DFT results

Q: What does rev-vdW-DF2 give for CdSbSe<sub>2</sub>I (110) [C2/m, #12] (7.9 Å thick layer)?
A: The electron affinity is 4.28 eV.

Q: What does DFT (PBEsol) give for the (100) surface of Cu2GeS2Te [Imm2] (7.8 Å film)?
A: The electron affinity is 4.80 eV.

Q: What does DFT (PBEsol) give for ordered Mg<sub>0.5</sub>Cd<sub>0.5</sub>Te (110) [Pmc2<sub>1</sub>, #26] (7.9 Å thick layer)?
A: The electron affinity is 3.69 eV.

Task: estimate the hybrid DFT (HSE06) result for HgGeSe (11-20) [P3m1, #156] (9.8 Å thick layer) (remark: doubtful: this k-mesh is coarse for a metal).
Answer: electron affinity 3.68 eV